Calculated properties

InS (R3m), (0001) surface plane, top layer S, then In, from the bulk band edges; r²SCAN+rVV10; electron affinity: 4.8 eV
GaAl7O12 (R-3), (01-12) surface, ending in half a plane of O over 4 O and 4 Al, from the bulk band edges; HSE06; electron affinity: 2.3 eV
Ba3GeO (Pnma), (100) surface, ending in 2 Ba over Ge, from the bulk band edges; HSE06; electron affinity: 1.1 eV
Sr₃Si₄P₆ (P2₁/m), (011) surface plane, top layer Sr, then Sr and SiP₂, from the bulk band edges; HSE06; electron affinity: 3.0 eV
Ag₃SiF₇ (Cm), (010) surface plane, top layer Ag, then 2 F, from the bulk band edges; HSE06; electron affinity: 5.6 eV
cubic BN, (110) surface plane, top layer a half-occupied layer of BN, then BN, from the bulk band edges; HSE06; electron affinity: 1.4 eV [experiment: BN (cubic, F-43m): electron affinity = -0.3 eV]
Ca₄GeSe₅ (I4), (130) surface plane, top layer Ca₄GeSe₅, then Ca₄GeSe₅, from the bulk band edges; HSE06; electron affinity: 2.1 eV
SrAg2MnV2O8 (C2/c), (110) surface, ending in O (out of AgVO2) over O, AgO, V, AgVO (out of AgVO2) and O, from the bulk band edges; HSE06; electron affinity: 4.3 eV